When Sc in bcc Mo (at the Σ13 (431)[-111] STGB) (solute coverage 0.99 atoms/nm²) is calculated with RPBE (remark: the same calculation in r2SCAN missed its lab check), the segregation energy from its most stable site in bulk Mo (negative if bound) (most stable site) is -0.69 eV.